DFT results

Task: estimate the PBEsol result for LuSc2TaO7 (C2221).
Answer: formation energy per atom -3.42 eV per atom

Q: What does PBEsol give for Cd2ZnS2Se (100) (Imm2) (4.1 Å film)?
A: The mean nearest-neighbor separation is 2.340 Å, the film thickness (nucleus to nucleus) is 2.741 Å and the minimum distance between any two atoms is 2.261 Å.

Q: What does AM05 give for Si substituting for Al (site 3 of 3) in GaAl7As8 (P-4m2) (1 in 14) (remark: doubtful)?
A: The total spin moment per cell is 0.001 μB and the largest single-site spin moment (m_max) is 0.000 μB.

Task: estimate the PET-MAD-S 1.6 (machine-learned potential) result for a neutral Te vacancy (next to 3 Hg and 1 Mg) in MgCd2Hg3Te6 (P3m1) (36-atom cell, from the pure elements).
Answer: E_form 1.66 eV

Q: What does PET-MAD-S 1.6 (machine-learned potential) give for Fe2S3 (0001) (R-3c) (4.6 Å film)?
A: The surface formation energy is 1.01 J/m².

Q: What does PBE give for Al2In2P2AsSb (Pmm2)?
A: The Vickers hardness predicted by an empirical model is 4.808 GPa, the polycrystalline longitudinal elastic wave velocity v_l is 4.863 km s⁻¹, the transverse wave speed c_T in a polycrystalline solid is 2.730 km s⁻¹ and the elastic-constant Debye temperature T_D is 304.0 K.

Task: estimate the PBE result for Ag3As (P6_3/mmc).
Answer: unit-cell edge length a 5.925 Å, lattice constant c 4.780 Å, crystallographic density D_x 9.108 g/cc, mean nearest-neighbor separation 2.937 Å and minimum distance between any two atoms 2.935 Å

Task: estimate the HSE06 result for KSbO2 (C2/c).
Answer: calculated band gap 2.85 eV

Task: estimate the rev-vdW-DF2 result for Ga (0001) (R-3m) (12.3 Å film) (remark: doubtful: it includes the strain energy of another functional's geometry).
Answer: surface formation energy 0.70 J/m²
Measurements on Ga (Cmce) find a mean surface energy of 0.77 J/m² (293 K).

Task: estimate the PET-OMat-S (machine-learned potential) result for P substituting for S (4-fold site) in Co9S8 (I4/mmm) (1 in 16).
Answer: energy of substitution 0.32 eV

Task: estimate the PBE result for the (11-20) surface of PbCdTe2 (R-3m) (4.4 Å film) (remark: doubtful: it includes the strain energy of another functional's geometry).
Answer: surface formation energy 0.09 J/m²

Task: estimate the r²SCAN+rVV10 result for Nb4CN (010) (P2_1/m) (4.7 Å film).
Answer: calculated band gap 0.00 eV